{"formula": "monoclinic HfO2", "sg": "P21/c", "case": "N on O's site, on the O site with 3 Hf neighbours at a mean 2.08 Å, net spin 1 μB at charge +2 and 0 μB at charge +1, in a metastable form at charge +1", "xc": "DD-r2SCAN", "remark": "it has rearranged away from the named sites; one charge is never the lowest (negative U); the host also self-traps holes; from an extrapolated curve; such barriers missed their lab check, and real ones can be far lower", "classical hole capture barrier at charge +1 from the configuration coordinate diagram [eV]": 0.10}
{"formula": "β-Si3N4", "sg": "P63/m", "case": "Ta on Si's site, net spin 1 μB at charge -2 and 0 μB at charge -3", "xc": "r2SCAN", "remark": "one vibration describes it poorly; such barriers missed their lab check, and real ones can be far lower", "classical electron-capture energy barrier from the crossing of the configuration-coordinate curves, initial charge -2 [eV]": 0.78, "activation barrier for capture of an electron at charge -2, Marcus model [eV]": 0.24, "Marcus-theory energy barrier to hole capture, initial charge -3 [eV]": 1.90}
{"formula": "4H-silicon carbide", "case": "point defect Ag(Si), Si(h) site, total magnetization 2 μ_B (q = -1) and 1 μ_B (q = -2)", "xc": "HSE06", "remark": "the spin is unsure; from an extrapolated curve; such barriers missed their lab check, and real ones can be far lower", "classical electron-capture energy barrier from the crossing of the configuration-coordinate curves, initial charge -1 [eV]": 0.76}
{"formula": "wurtzite GaN", "sg": "P63mc", "case": "Au on Ga's site, net spin 1 μB at charge -1 and 0 μB at charge -2", "xc": "DD-r2SCAN", "remark": "such barriers missed their lab check, and real ones can be far lower", "classical electron-capture energy barrier from the crossing of the configuration-coordinate curves, initial charge -1 [eV]": 0.28, "activation barrier for capture of an electron at charge -1, Marcus model [eV]": 0.27, "Marcus-theory energy barrier to hole capture, initial charge -2 [eV]": 1.88}
{"formula": "β-Ga2O3", "sg": "C2/m", "case": "interstitial N, net spin 1 μB at charge 0 and 0 μB at charge -1, in a metastable form at charge -1", "xc": "HISS", "remark": "the host also self-traps holes; such barriers missed their lab check, and real ones can be far lower", "classical hole capture barrier at charge -1 from the configuration coordinate diagram [eV]": 2.30, "Marcus-theory energy barrier to hole capture, initial charge -1 [eV]": 1.51}